PBEsol run on LiRh4ZnGa2 (P4/mmm) finished: density of states within about 0.4 eV of the Fermi level = 0.540 states/eV per atom
r2SCAN+D3(BJ) run on SrIrZnO5 (C2/c) finished: density of states within about 0.4 eV of the Fermi level = 0.223 states/eV per atom, spin polarisation near the Fermi level = 31.06 %, largest spin moment on one atom = 1.267 μB
r2SCAN+SOC run on TaNbCN (P3m1) finished: density of states within about 0.4 eV of the Fermi level = 0.361 states/eV per atom
PBEsol run on Co3Cu2NiAl6 (Pm) (remark: doubtful) finished: density of states within about 0.4 eV of the Fermi level = 0.486 states/eV per atom
PBEsol run on Y2PdGa (P21/m), neutral Pd vacancy, 32-atom cell finished: density of states within about 0.4 eV of the Fermi level = 0.724 states/eV per atom
r2SCAN+rVV10 run on Hf3ZrC2N2 (P4mm), P substitutional on C (next to 5 Hf and 1 Zr), 1 in 8 finished: density of states within about 0.4 eV of the Fermi level = 0.222 states/eV per atom
PBEsol run on Hf2WIrO8 (Cmm2), neutral missing Hf atom (site 2 of 2), 24-atom cell finished: density of states within about 0.4 eV of the Fermi level = 0.409 states/eV per atom
r2SCAN run on body-centered cubic Mo, Si on a lattice site, 1 in 32 finished: density of states within about 0.4 eV of the Fermi level = 0.575 states/eV per atom
r2SCAN run on FeSi2 (P4/mmm), Li substituting for Fe, 1 in 8 finished: density of states within about 0.4 eV of the Fermi level = 0.311 states/eV per atom
rVV10 run on Mo2V2S5Se3 (P1) finished: density of states within about 0.4 eV of the Fermi level = 0.607 states/eV per atom
PBEsol run on Ti3NbGe8 (C222) finished: density of states within about 0.4 eV of the Fermi level = 0.324 states/eV per atom
HISS run on Ru2B3 (P63/mmc), Cl substitutional on B (6-fold site), 1 in 24 finished: density of states within about 0.4 eV of the Fermi level = 0.180 states/eV per atom
PBEsol run on Mg14InBi (P-6m2), neutral native In interstitial, 48-atom cell finished: density of states within about 0.4 eV of the Fermi level = 0.433 states/eV per atom
HSE06 run on Sc3HfC2Sb2 (P3m1), Lu substituting for Sc (site 2 of 3), 1 in 12 finished: density of states within about 0.4 eV of the Fermi level = 0.377 states/eV per atom
HSE12 run on PdTe2 (P-3m1), Hf substitutional on Pd, 1 in 9 finished: density of states within about 0.4 eV of the Fermi level = 0.321 states/eV per atom
MS-B86bl run on CaNi3CuB (P6/mmm), Cd substitutional on Cu, 1 in 6 finished: density of states within about 0.4 eV of the Fermi level = 0.380 states/eV per atom
SCAN run on Hf6PtTe2 (P31m) finished: density of states within about 0.4 eV of the Fermi level = 0.537 states/eV per atom
rMS-RPBEl run on Pt2BiSb (P-6m2) finished: density of states within about 0.4 eV of the Fermi level = 0.490 states/eV per atom
r2SCAN run on ZrPdIn5 (P4/mmm), Ni substitutional on Pd, 25% Ni finished: density of states within about 0.4 eV of the Fermi level = 0.454 states/eV per atom
r2SCAN run on TiMo6 (C2/m) finished: density of states within about 0.4 eV of the Fermi level = 0.519 states/eV per atom
HSE06 run on alpha-Ta2C (P-3m1), Co substituting for Ta, 1 in 18 finished: density of states within about 0.4 eV of the Fermi level = 0.226 states/eV per atom
r2SCAN+SOC run on ZrPtIn (F-43m), neutral antisite Pt on the In sublattice, 24-atom cell finished: density of states within about 0.4 eV of the Fermi level = 1.051 states/eV per atom
optPBE-vdW run on Hf5Cu3 (P4/mmm), neutral antisite Cu on the Hf sublattice (8-fold site), 32-atom cell finished: density of states within about 0.4 eV of the Fermi level = 0.737 states/eV per atom
r2SCAN run on NbIr (Pmma), (001) slab, 14.5 Å film finished: density of states within about 0.4 eV of the Fermi level = 0.876 states/eV per atom